DFT results

Crystal  Space group  System  Functional  Remark  Result
ordered Mg0.5Zn0.5Rh  Fm-3m  -  DFT (PBEsol)  -  density of states within about 0.2 eV of the Fermi level 0.772 states/eV per atom; mean Fermi velocity 4.818 10⁵ m/s; Drude plasma energy (mean over directions) 6.740 eV; resistivity times mean free path, ρλ (mean over directions) 7.486 10⁻¹⁶ Ω m²
Pt2CuAl  Pmmm  -  LDA (VWN)  -  density of states within about 0.2 eV of the Fermi level 0.233 states/eV per atom; mean Fermi velocity 8.541 10⁵ m/s
Ti4MoPd3  P4/mmm  -  DFT (PBEsol)  -  density of states within about 0.2 eV of the Fermi level 1.177 states/eV per atom; shear modulus (Hill average) 31.72 GPa; Young's modulus (Hill average) 89.73 GPa; elastic constant C11 212.9 GPa; elastic constant C12 169.2 GPa; elastic constant C13 144.3 GPa
LaGa2Al2  I4/mmm  -  r2SCAN meta-GGA  -  density of states within about 0.2 eV of the Fermi level 0.417 states/eV per atom; Drude plasma energy (mean over directions) 5.229 eV; Drude plasma energy (in the basal plane) 4.824 eV; Drude plasma energy (along c) 5.957 eV; resistivity times mean free path, ρλ (mean over directions) 13.26 10⁻¹⁶ Ω m²; resistivity times mean free path, ρλ (in the basal plane) 15.41 10⁻¹⁶ Ω m²
CaAu2GaGe  I4mm  lattice parameters set to CaRh2GaGe values  HSE06 hybrid DFT  -  density of states within about 0.2 eV of the Fermi level 0.319 states/eV per atom
hcp Ag  P63/mmc  +6.75% shear strain between [0001] and [11-20]  r2SCAN+SOC  -  density of states within about 0.2 eV of the Fermi level 0.266 states/eV per atom; mean Fermi velocity 13.93 10⁵ m/s; energy relative to the unstrained cell 5.734 meV/atom; shear stress 1.570 GPa
ScInTe2  R-3m  -  r2SCAN meta-GGA  -  density of states within about 0.2 eV of the Fermi level 0.211 states/eV per atom; mean Fermi velocity 2.433 10⁵ m/s; shear modulus (Hill average) 22.78 GPa; Young's modulus (Hill average) 55.90 GPa; elastic constant C11 66.03 GPa; elastic constant C12 17.65 GPa
Fr2WOCl5  I4mm  under 8 GPa  r2SCAN+SOC  -  density of states within about 0.2 eV of the Fermi level 0.365 states/eV per atom
CSi3  P-3m1  -  DFT-LDA  -  density of states within about 0.2 eV of the Fermi level 0.208 states/eV per atom
Sr2MnO3  Immm  uniaxially strained by +1% along [010], zero transverse strain  r2SCAN+rVV10  -  density of states within about 0.2 eV of the Fermi level 0.102 states/eV per atom; spin polarisation near the Fermi level 4.35 %; largest spin moment on one atom 3.240 μB
LaAg2HgSi  I4mm  -  r2SCAN meta-GGA  -  density of states within about 0.2 eV of the Fermi level 0.403 states/eV per atom
Hf2GaBi3  P-4m2  -4.5% equibiaxial strain in (001)  DFT (PBEsol)  -  density of states within about 0.2 eV of the Fermi level 0.376 states/eV per atom; energy relative to the unstrained cell 59.33 meV/atom; mean in-plane stress, positive in tension -9.914 GPa
AuIn2  R-3m  -  DFT-LDA  -  density of states within about 0.2 eV of the Fermi level 0.399 states/eV per atom; mean Fermi velocity 12.01 10⁵ m/s
Ti2AlN  P63/mmc  -  r2SCAN meta-GGA  -  density of states within about 0.2 eV of the Fermi level 0.452 states/eV per atom
FeCo3Pt2  P2/m  -  WC  -  density of states within about 0.2 eV of the Fermi level 1.115 states/eV per atom; spin polarisation near the Fermi level -54.91 %; largest spin moment on one atom 2.743 μB
Cu5Al  F-43m  on the lattice of Cu5Sn  DFT-LDA  -  density of states within about 0.2 eV of the Fermi level 0.420 states/eV per atom
HfZrTiSe6  P3m1  lattice parameters set to HfZrTiS6 values  DFT (PBEsol)  -  density of states within about 0.2 eV of the Fermi level 0.230 states/eV per atom
ScIr2Ga  Fm-3m  -  WC  -  density of states within about 0.2 eV of the Fermi level 0.109 states/eV per atom
W5Ru3  P4/mmm  -  TASK  -  density of states within about 0.2 eV of the Fermi level 1.172 states/eV per atom
Ba2Zn4AlGaGe2  Amm2  -  HSE06 hybrid DFT  -  density of states within about 0.2 eV of the Fermi level 0.288 states/eV per atom
Zn3GeAl  P63mc  -  DFT (PBEsol)  doubtful: the k-mesh, or the interpolation on it, may be too coarse  density of states within about 0.2 eV of the Fermi level 0.288 states/eV per atom
W4Pd  Fmmm  -  r2SCAN meta-GGA  -  density of states within about 0.2 eV of the Fermi level 0.538 states/eV per atom
MgPd2Ga  P4/mmm  -  r2SCAN meta-GGA  -  density of states within about 0.2 eV of the Fermi level 0.392 states/eV per atom; mean Fermi velocity 7.286 10⁵ m/s
SrIrZn2  R3m  -  HSE12s  -  density of states within about 0.2 eV of the Fermi level 0.351 states/eV per atom; mean Fermi velocity 5.341 10⁵ m/s; shear modulus (Hill average) 23.49 GPa; Young's modulus (Hill average) 62.70 GPa; elastic constant C11 135.2 GPa; elastic constant C12 77.42 GPa
orthorhombic NiGe  Pnma  uniaxial [010] strain of -1.5%  r2SCAN meta-GGA  -  density of states within about 0.2 eV of the Fermi level 0.307 states/eV per atom; uniaxial stress, positive in tension -1.101 GPa
ordered In2S0.5Se0.5  C2/m  -  r2SCAN-L  -  density of states within about 0.2 eV of the Fermi level 0.249 states/eV per atom
AgCu  P4/mmm  -  r2SCAN meta-GGA  -  density of states within about 0.2 eV of the Fermi level 0.280 states/eV per atom; mean Fermi velocity 10.39 10⁵ m/s
CaMgAu2  P4/mmm  -  HISS  -  density of states within about 0.2 eV of the Fermi level 0.335 states/eV per atom; mean Fermi velocity 9.285 10⁵ m/s; shear modulus (Hill average) 25.48 GPa; Young's modulus (Hill average) 67.30 GPa; elastic constant C11 77.67 GPa; elastic constant C12 55.14 GPa
Mg2Pt  I4/mcm  -  N12-SX  doubtful  density of states within about 0.2 eV of the Fermi level 0.134 states/eV per atom
ScPtGa  P-62m  -  DFT (PBEsol)  -  density of states within about 0.2 eV of the Fermi level 0.627 states/eV per atom; shear modulus (Hill average) 49.29 GPa; Young's modulus (Hill average) 132.0 GPa; elastic constant C11 225.7 GPa; elastic constant C12 108.5 GPa; elastic constant C13 117.2 GPa
TaPdNi2Ge2  P4mm  -  DFT (PBEsol)  -  density of states within about 0.2 eV of the Fermi level 0.778 states/eV per atom; spin polarisation near the Fermi level -5.44 %; shear modulus (Hill average) 57.96 GPa; Young's modulus (Hill average) 158.1 GPa; elastic constant C11 235.8 GPa; elastic constant C12 159.4 GPa
CSi5  P3m1  -  DFT-LDA  -  density of states within about 0.2 eV of the Fermi level 0.138 states/eV per atom